Computed values

compound, space group, system, expt., theory, result
Cu2C2N2SeS, P3m1, -, -, r2SCAN, strong-absorption onset (α = 10 μm⁻¹) 3.337 eV; optical reflectivity at a wavelength of 589 nm 17.30 %; refractive index at a wavelength of 589 nm 2.424; extinction coefficient κ (λ = 589 nm) 0.001; refractive index at a wavelength of 193 nm 1.630; extinction coefficient κ (λ = 193 nm) 0.712
NaBrF2, R-3m, -, -, r2SCAN, strong-absorption onset (α = 10 μm⁻¹) 5.369 eV; optical reflectivity at a wavelength of 589 nm 6.480 %; refractive index at a wavelength of 589 nm 1.683; extinction coefficient κ (λ = 589 nm) 0.000
cotunnite HfO2, Pnma, -, HfO2 (phase not stated): refractive index 1.95 (infrared), PBEsol, strong-absorption onset (α = 10 μm⁻¹) 5.139 eV; optical reflectivity at a wavelength of 589 nm 18.03 %; refractive index at a wavelength of 589 nm 2.476; extinction coefficient κ (λ = 589 nm) 0.000; refractive index at a wavelength of 193 nm 3.287; extinction coefficient κ (λ = 193 nm) 1.018
Y5AgSe8, I-4, +3.38% shear strain between [001] and [100], -, LDA, strong-absorption onset (α = 10 μm⁻¹) 2.050 eV; optical reflectivity at a wavelength of 589 nm 39.12 %; refractive index at a wavelength of 589 nm 4.267; extinction coefficient κ (λ = 589 nm) 0.543; refractive index at a wavelength of 193 nm 1.579; extinction coefficient κ (λ = 193 nm) 2.177